DFT results

CaGa₂SiN₄ [I4̄2m, no. 121] | PBEsol | static dielectric constant: 11.8